First-principles data

1. Ca2LaNi (space group P4mm), (110) surface, 5.0 Å film: DFT-HSE06 theoretical Eg 0.0 eV
2. PtB(100) (space group #139), 5.7 Å film: DFT-PBEsol theoretical Eg 0.0 eV
3. NiAl2(100) (space group #12), 12.8 Å film: DFT-PBEsol theoretical Eg 0.0 eV
4. CdZnSeTe (space group Cc), (010) surface, 12.9 Å film: HISS theoretical Eg 2.6 eV
5. MgZn2HgSeTe3 (space group Pm): GW (G0W0 from r2SCAN) theoretical Eg 1.7 eV
6. Sc2CoSiGe(010) (space group #12), 5.9 Å film: DFT-PBEsol theoretical Eg 0.0 eV
7. CdGeBr4 (space group C2/m), sheet, 2 layers: rev-vdW-DF2 theoretical Eg 2.5 eV
8. Ta4Mo, (001) film, about 8 Å thick ({100} on the underlying cubic axes), with Zr for the outermost Ta: DFT-r2SCAN theoretical Eg 0.0 eV
9. Ca4Ag2Ga(10-11) (space group #166), 13.1 Å film: DFT-HSE06 theoretical Eg 0.0 eV
10. LaPtAs (space group I41md), (110) surface, 4.5 Å film: DFT-HSE06 theoretical Eg 0.0 eV
11. LaPt3Sb (space group I4mm), (100) surface, 6.2 Å film: DFT-HSE06 theoretical Eg 0.0 eV
12. Li2BaGeO4(100) (space group #121), 10.8 Å film: DFT-HSE06 theoretical Eg 4.5 eV
13. LiSrAs (space group #62): DFT-HSE06 theoretical Eg 1.7 eV
14. CaAuGa, (100) film, about 8 Å thick (on the ordered crystal's own axes), with Sr for the outermost Ca: OFR2 theoretical Eg 0.0 eV
15. HgGeSe(100) (space group #31), 11.6 Å film: DFT-HSE06 theoretical Eg 0.5 eV
16. CdAs2(100) (space group #33), 10.3 Å film: DFT-HSE06 theoretical Eg 1.7 eV; vs measured: bulk CdAs2 (I4122): band gap 1.0 eV (298 K)
17. TlCdSbBr6 (space group #149): HISS theoretical Eg 3.5 eV
18. Hf2NiSi2 (space group C2/m), (010) surface, 5.8 Å film: DFT-r2SCAN theoretical Eg 0.0 eV
19. VHfTaO6(100) (space group #102), 4.7 Å film: DFT-PBEsol (remark: doubtful: the gap is so narrow that the bands may be crossed or inverted) theoretical Eg 0.0 eV
20. Nb2Au (space group #69): DFT-HSE06 theoretical Eg 0.0 eV
21. AlTiSiN(10-10) (space group #186), 9.8 Å film: DFT-HSE06 (remark: doubtful: a label or description may not fit the structure that was computed) theoretical Eg 0.0 eV
22. Sc3PTe (space group P21/m), (010) surface, 7.8 Å film: DFT-HSE06 theoretical Eg 0.0 eV
23. WMo2O8 (space group P-3m1), sheet, 1 layer: DFT (LDA) theoretical Eg 0.0 eV
24. Zn6Se5Te(10-10) (space group #157), 6.0 Å film: DFT-PBEsol theoretical Eg 2.3 eV